Ca<sub>2</sub>MgIn<sub>3</sub> (P4/mmm) was studied in DFT-r2SCAN, where its magnetization M equals 0.0 μB/atom.